We ran DFT-HSE06 on Si-on-C substitution near the interface of a nitrided SiO2 layer on 4H-SiC(11-20) (6.8 Å into the 4H-SiC from interface 2, at a site bonded to 4 Si) (remark: one site in one model; this method missed its lab check) and found that its (+1/0) charge transition level above the VBM of 4H-SiC is 0.30 eV, its +1/0 defect level measured down from the conduction-band bottom of 4H-SiC is 2.83 eV, its (+1/0) charge transition level above the VBM of amorphous SiO2 is 2.90 eV and its trap depth below the conduction band of amorphous SiO2, +1/0 transition is 4.58 eV.